According to GGA-PBEsol, HfSnSe4 (space group P2/m) has a mean density of states in a window of roughly ±0.2 eV centred on E<sub>F</sub> of 0.252 states/eV per atom.
According to LDA+SOC, trigonal Zr<sub>3</sub>S<sub>4</sub>Te<sub>2</sub> (space group #164) has a mean density of states in a window of roughly ±0.2 eV centred on E<sub>F</sub> of 0.269 states/eV per atom.
At the GGA-PBEsol level, tetragonal VTaSi (space group #129) shows a mean density of states in a window of roughly ±0.2 eV centred on E<sub>F</sub> of 0.765 states/eV per atom, a directionally averaged bare plasma frequency of 3.805 eV, a Drude ħω_p (ab-plane component) of 4.311 eV, a c-axis unscreened plasma energy of 2.500 eV, a directionally averaged resistivity–mean free path product of 13.32 10⁻¹⁶ Ω m² and an in-plane ρ<sub>0</sub> × λ (⊥ c) of 11.12 10⁻¹⁶ Ω m².
According to GGA-PBEsol, Co3Al2Ge (space group Cmmm) has a mean density of states in a window of roughly ±0.2 eV centred on E<sub>F</sub> of 0.448 states/eV per atom, a spin polarisation of the electronic states near the Fermi level of 47.34 %, a G<sub>H</sub> of 96.73 GPa, a Young's modulus E in the Hill approximation of 249.2 GPa, a largest single-site spin moment (m<sub>max</sub>) of 0.487 μB and an isotropic Poisson ratio (VRH) of 0.288.
According to LDA, TaNi2Si2 (space group I4/mmm) has a mean density of states in a window of roughly ±0.2 eV centred on E<sub>F</sub> of 0.475 states/eV per atom.
According to GGA-PBEsol, rhombohedral SrMg<sub>2</sub>Rh (space group #160) has a mean density of states in a window of roughly ±0.2 eV centred on E<sub>F</sub> of 0.482 states/eV per atom, an avg. Fermi velocity v<sub>F</sub> of 5.147 10⁵ m/s, a G<sub>H</sub> of 16.77 GPa, a Young's modulus E in the Hill approximation of 44.11 GPa, an elastic tensor component C<sub>11</sub> of 74.75 GPa and an elastic tensor component C<sub>12</sub> of 42.48 GPa.
According to LDA, tetragonal SrLaGa<sub>4</sub> (space group #119) has a mean density of states in a window of roughly ±0.2 eV centred on E<sub>F</sub> of 0.794 states/eV per atom.
At the SCAN+rVV10 level, cubic AgCoP (space group #216) (on the lattice of RhCoP) shows a mean density of states in a window of roughly ±0.2 eV centred on E<sub>F</sub> of 0.292 states/eV per atom, an avg. Fermi velocity v<sub>F</sub> of 8.203 10⁵ m/s, a spin polarisation of the electronic states near the Fermi level of 37.52 % and a largest single-site spin moment (m<sub>max</sub>) of 1.231 μB.
At the optB88-vdW+U level, cubic Sr<sub>6</sub>AlFeO<sub>2</sub> (space group #225) (-0.5% uniaxial strain along [111]) shows a mean density of states in a window of roughly ±0.2 eV centred on E<sub>F</sub> of 1.220 states/eV per atom, a spin polarisation of the electronic states near the Fermi level of -62.77 % and a largest single-site spin moment (m<sub>max</sub>) of 3.556 μB.
According to SCAN+rVV10, 2H-niobium diselenide (+1.5% shear strain between [1-100] and [0001]) has a mean density of states in a window of roughly ±0.2 eV centred on E<sub>F</sub> of 0.913 states/eV per atom, a strain energy of 0.099 meV/atom and a shear component of the stress tensor of 0.094 GPa.
At the GGA-PBEsol level, YCuIn (space group C2/m) shows a mean density of states in a window of roughly ±0.2 eV centred on E<sub>F</sub> of 0.591 states/eV per atom, a G<sub>H</sub> of 36.99 GPa, a Young's modulus E in the Hill approximation of 96.46 GPa, a directionally averaged bare plasma frequency of 3.908 eV, a directionally averaged resistivity–mean free path product of 15.08 10⁻¹⁶ Ω m² and an isotropic Poisson ratio (VRH) of 0.304.
According to HSE12s, Hf2WSb (space group P4/mmm) has a mean density of states in a window of roughly ±0.2 eV centred on E<sub>F</sub> of 0.647 states/eV per atom and an avg. Fermi velocity v<sub>F</sub> of 4.191 10⁵ m/s.